Calculated properties

tetragonal InPd6Te (P4/mmm, tetragonal), +2% uniaxial strain along [110], other dimensions held
functional: MVS
density of states within about 0.2 eV of the Fermi level: 0.440 states/eV per atom

cubic Co7Ni (Fm-3m, cubic)
functional: WC
density of states within about 0.2 eV of the Fermi level: 1.167 states/eV per atom
spin polarisation near the Fermi level: -75.60 %
largest spin moment on one atom: 1.689 μB

monoclinic ordered PtCoGe0.5Si1.5 (Pm, monoclinic)
functional: DFT-r2SCAN
density of states within about 0.2 eV of the Fermi level: 0.204 states/eV per atom

tetragonal Si (silicon) (I4/mmm, tetragonal)
functional: MN15-L
density of states within about 0.2 eV of the Fermi level: 0.380 states/eV per atom